r²SCAN+U gives V₂P₃O₁₀ (P2₁/m, monoclinic) a net magnetic moment μ of 0.0 Bohr magnetons per atom.
r²SCAN+U predicts that CoSr₂SbO₆ (I4/mmm, tetragonal) has a net magnetic moment μ of 0.0 Bohr magnetons per atom.
r2SCAN predicts that Re₂Ac₃O₁₀ (C2/m, monoclinic) has a net magnetic moment μ of 0.0 Bohr magnetons per atom.
r2SCAN gives AgTi₂ZrN (P4/mmm, tetragonal) a net magnetic moment μ of 0.0 Bohr magnetons per atom.
r²SCAN+U predicts that NbCr₂Sr₃O₉ (P3̄m1, trigonal) has a net magnetic moment μ of 0.0 Bohr magnetons per atom.
r²SCAN+U gives HfMnRbF₇ (Cmcm, orthorhombic) a net magnetic moment μ of 0.0 Bohr magnetons per atom.
r2SCAN predicts that IrCoTi₂ (P4/mmm, tetragonal) has a net magnetic moment μ of 0.4 Bohr magnetons per atom.
r2SCAN predicts that GaFe₂YC (Cmcm, orthorhombic) has a net magnetic moment μ of 0.0 Bohr magnetons per atom.
r²SCAN+rVV10 predicts that NpLiCsSe₃ (Cmcm, orthorhombic) has a net magnetic moment μ of 0.5 Bohr magnetons per atom.
r2SCAN predicts that SrBi7Ti6O24 (P1) has a net magnetic moment μ of 0.0 Bohr magnetons per atom.
r²SCAN+U gives PuKCl₅ (C2/c, monoclinic) a net magnetic moment μ of 0.6 Bohr magnetons per atom.
r2SCAN predicts that AlVPt₂ (P4/mmm, tetragonal) has a net magnetic moment μ of 0.0 Bohr magnetons per atom.